Simulation summary

When a surface Hf atom (bonded to 6 O, and to N of the adsorbate; 1.8 Å below the adsorbate-free surface's top heavy atom) beside the adsorbed product of the step O-Zr(C5H5)(NMe2)2* + H2O → O-Zr(C5H5)(NMe2)(OH)* + HNMe2 (earlier: ZrCp(NMe2)3 binds at O-H and loses NMe2 as HNMe2) on surface-hydroxylated m-HfO2(-111) (2.3 OH_t and 2.3 OH_br per nm²) (0.76 nm⁻² coverage) is calculated with r2SCAN on r2SCAN+rVV10 geometries (remark: the product may have lower forms), the Bader charge of Hf (ground state) is 2.64 e and the Bader charge of Hf (with the core hole, counting its charge) is 2.76 e.